DFT results

Q: What does r2SCAN with HSE06 band edges give for O_P in KSi2P3 (space group C2/c) (Wyckoff site 8f, x = 0.17, y = 0.06, z = 0.94, optimal growth conditions for forming this defect)?
A: The formation energy with the Fermi level at midgap is 1.19 eV.

Q: What does r2SCAN+rVV10 with HSE06 band edges give for V_Sn in Zr3Sn2Se8 (space group C2/m) (in the growth environment that most promotes this defect) (remark: further charges may be stable)?
A: The formation energy with the Fermi level at midgap is 0.26 eV.

Task: estimate the r2SCAN+rVV10 with HSE06 band edges result for In_Cd in HgCd2SeS2 (space group Cmc21) (in the growth environment that most promotes this defect).
Answer: formation energy with the Fermi level at midgap -0.36 eV

Task: estimate the r2SCAN with HSE06 band edges result for Ga_Ge in Ge(SeO3)2 (space group Pa-3) (in the growth environment that most promotes this defect).
Answer: formation energy with the Fermi level at midgap 0.23 eV

Q: What does r2SCAN with HSE06 band edges give for N on O's site in Ag3BiO3 (space group I41) (site 8b at 0.04 0.91 0.66, in equilibrium with the phases into which the crystal would decompose)?
A: The formation energy with the Fermi level at midgap is 3.98 eV.

Q: What does r2SCAN+rVV10 with HSE06 band edges give for O on Si's site in Sr3SiO (space group Pnma) (in the growth that favours it most) (remark: further charges may be stable)?
A: The formation energy with the Fermi level at midgap is 1.96 eV.

Task: estimate the r2SCAN with HSE06 band edges result for V_S in Cu2MgSiS4 (space group I-42m) (in the growth environment that most promotes this defect).
Answer: formation energy with the Fermi level at midgap 2.48 eV

Task: estimate the r2SCAN with HSE06 band edges result for N_i in Mg2TaN3 (space group C2/m) (in the growth environment that most promotes this defect).
Answer: formation energy with the Fermi level at midgap 4.69 eV

Task: estimate the r2SCAN with HSE06 band edges result for F_Se in Tb3CuSiSe7 (space group P63) (6c site (0.1, 0.58, 0.74), most favorable growth conditions for this defect).
Answer: formation energy with the Fermi level at midgap 1.41 eV

Task: estimate the r2SCAN+rVV10 with HSE06 band edges result for In_i in SrIn2S4 (space group Fddd) (in the growth environment that most promotes this defect) (remark: further charges may be stable).
Answer: formation energy with the Fermi level at midgap 0.51 eV

Q: What does r2SCAN+rVV10 with HSE06 band edges give for La_Ca in Ba2CaAl2P4 (space group C2/m) (in the growth environment that most promotes this defect)?
A: The formation energy with the Fermi level at midgap is -0.21 eV.

Task: estimate the r2SCAN with HSE06 band edges result for H_i in huntite-type HoAl3(BO3)4 (in the growth environment that most promotes this defect) (remark: further charges may be stable).
Answer: formation energy with the Fermi level at midgap 1.90 eV